Simulation summary

Pd2Au2Zn in I4/mmm was studied in WC, where its theoretical energy band gap equals 0.0 eV.

ordered NaIn0.5Ga0.5Se2 in I-4 was studied in DFT (PBEsol), where its elastic constant C13 equals 24.97 GPa, its elastic constant C33 equals 22.07 GPa, its elastic constant C44 equals 14.17 GPa, its ν (Hill average) equals 0.365, its longitudinal sound velocity v_l (polycrystalline) equals 3.008 km s⁻¹ and its transverse wave speed c_T in a polycrystalline solid equals 1.386 km s⁻¹.

ordered Hf0.5Zr0.5O2 in Pmn2_1 was studied in DD-r2SCANH, where its theoretical energy band gap equals 5.2 eV.

Hf3Se2 in I4/mmm was studied in HSE06+D3(BJ), where its DOS near E_F (about ±0.2 eV) equals 0.259 states/eV per atom, its Hill shear modulus equals 75.93 GPa, its E_Hill equals 182.2 GPa, its elastic constant C11 equals 235.3 GPa, its elastic constant C12 equals 114.9 GPa and its elastic constant C13 equals 53.23 GPa.

Within PBEsol+DMFT, TiMoGe2 in Imm2 is found to have a maximum long-time d-shell magnetic moment in the paramagnetic phase of 0.141 μ_B, a largest instantaneous d-electron local moment of 1.762 μ_B and a quasiparticle mass enhancement of 1.133.

Bi2ScAlO6 in R3 was studied in TM (remark: doubtful), where its hole conductivity effective mass (directional harmonic mean) equals 1.808 m0.

ordered Cd0.25Hg0.25Zn0.5Se in P-42m was studied in DFT (r2SCAN), where its lowest zone-center optical phonon frequency (negative if imaginary) equals 31.74 cm^-1.

Within CHGNet 0.3.0 (machine-learned potential), NiCuSb2 in P-3m1 (biaxially strained by -1% in the (11-20) plane) (remark: without LO-TO splitting) is found to have a highest Γ-point phonon frequency of 170 cm^-1.

Within PET-OMat-S (machine-learned potential), InAlNSb in P3m1 is found to have an elastic constant C44 of 17.28 GPa, a ν (Hill average) of 0.367, a longitudinal sound velocity v_l (polycrystalline) of 4.156 km s⁻¹, a transverse wave speed c_T in a polycrystalline solid of 1.903 km s⁻¹ and a θ_D from elastic constants of 227.2 K.

Zr3Co in Cmcm (+2.25% shear strain between [010] and [001]) was studied in DFT (PBEsol) (remark: without LO-TO splitting), where its highest Γ-point phonon frequency equals 220 cm^-1.

Ru2ZnAl3 in Cmmm was studied in DFT (PBEsol), where its volume per atom equals 13 Å³/atom.

Within MACE-MPA-0 (machine-learned potential), W2TiCr3 in Amm2 is found to have a volume per atom of 14 Å³/atom.

Sr2PtH4 in I4/mmm (biaxially strained by +2% in the (001) plane) was studied in r2SCAN+D3(BJ), where its volume per atom equals 15 Å³/atom.

Within MS1, ZnAl2SnN4 in Pm is found to have an average electron effective mass of 0.17 m0.

InFeB2O6 in R-3 was studied in PET-OMat-S (machine-learned potential) (remark: not the ground state; without LO-TO splitting), where its highest Γ-point phonon frequency equals 1193 cm^-1.

Within PET-OMat-S (machine-learned potential), FeAu5 in Cmmm is found to have a volume per atom of 17 Å³/atom.

CaAgSeCl in R-3m (biaxially strained by -1.5% in the (0001) plane) was studied in HSE06+D3, where its volume per atom equals 25 Å³/atom.

Within r2SCAN+D3(BJ)-ATM, Bi2STeCl2 in P3m1 (uniaxial strain ∥ [0001]: +2%, transverse dimensions constant) is found to have a ΔE vs. the undeformed cell of 0.745 meV per atom and a stress along the uniaxial loading direction (positive for tension) of 0.371 GPa.

Within v2-sregTM, AgGeSeS2 in C2/m (biaxially strained by +1.5% in the (001) plane) is found to have a DOS near E_F (about ±0.2 eV) of 0.618 states/eV per atom.

Pb4HgSe3Te2 in R3m was studied in hybrid DFT (HSE06) (remark: doubtful: the cells may differ in a second way, such as a distortion that only some of them made, so their differences needn't come from the stated change), where its theoretical energy band gap equals 1.0 eV.

NbCdI4 in C2/m was studied in DFT-LDA, where its E_f equals -0.8 eV per atom.

Cs2MoOBr5 in I4mm (-1.5% biaxial strain in the (001) plane) was studied in PBEsol+SOC, where its magnetic moment per atom equals 0.1 μB per atom.

Rh3AsP in I2_12_12_1 (+2.4% biaxial (100) strain at constant perpendicular cell length) was studied in PET-OMat-S (machine-learned potential), where its lowest zone-center optical phonon frequency (negative if imaginary) equals -41.82 cm^-1.

Within DFT (PBEsol), ordered Cs0.5Rb1.5Te in P-4m2 is found to have an elastic constant C13 of 8.41 GPa, an elastic constant C33 of 20.13 GPa, an elastic constant C44 of 4.67 GPa, a ν (Hill average) of 0.317, a longitudinal sound velocity v_l (polycrystalline) of 2.359 km s⁻¹ and a transverse wave speed c_T in a polycrystalline solid of 1.222 km s⁻¹.